Simulation summary

monoclinic Sr2Ag3In [Cm], fixed Ba2Ag3In cell / r2SCAN meta-GGA / room-temperature resistivity: 60.3 μΩ·cm
hexagonal IrB3 [P-6m2] / r2SCAN meta-GGA / room-temperature resistivity: 16.5 μΩ·cm
cubic Ba2Sb [Fm-3m] / r2SCAN meta-GGA (remark: doubtful: two programs disagree under PBEsol) / room-temperature resistivity: 50.8 μΩ·cm
YTiPt [P4/nmm] / r2SCAN meta-GGA / room-temperature resistivity: 47.6 μΩ·cm